First-principles data

Within r2SCAN meta-GGA, Mg2Sb in Fm-3m is found to have an average volume per atom of 27.0 A^3/atom.
Within GFN1-xTB (tight binding), B3InN4 in #215 is found to have an average volume per atom of 8.2 A^3/atom.